Calculated properties

clean Ir(111), N atom (bonded to N and C, and to Ir of the surface) of intact adsorbed benzotriazole, θ = 0.98 nm⁻² by RPBE ΔSCF on r2SCAN+rVV10 geometries (remark: its lab check passed, but had no case like this) -> BE(N 1s) relative to the Fermi edge with single-line experimental calibration 398.72 eV
cubic diamond (C), Nb on a lattice site (Nb_C), charge state +1, off-center Nb, free-carrier scattering neglected by HSE06 (partly with r2SCAN force constants) + T-matrix and Boltzmann transport (remark: the same calculation in r2SCAN missed its lab check on dopants that give free carriers; from a small supercell, whose images affect the defect strongly) -> critical defect concentration for a 10% drop in κL at 300 K 8.9e+17 per cm³, critical defect concentration for a 50% drop in κL at 300 K 1.3e+19 per cm³
the gas-phase dissociation MoCl3(OtBu) → MoCl2(OtBu) + Cl by ωB97M-V//ωB97X-D3(BJ) (remark: not checked against measurements) -> bond dissociation energy D_0 3.35 eV
substrate-free ZrO2 film 4 cation layers thick, cut parallel to the (-101) plane of the monoclinic P21/c crystal, without adsorbed species by r2SCAN+rVV10 (remark: not checked against measurements; the film left that phase as it relaxed, and what it became depends on the search) -> average Bader charge on the cations of cation plane 1, counting inwards from the surface (mean of the two sides) 2.60 e, average Bader charge on the cations of cation plane 2, counting inwards from the surface (mean of the two sides) 2.66 e